Ba$_2$ZrSnO$_6$ (No. 123) by rSCAN -> E$_f$ -3.11 eV atom⁻¹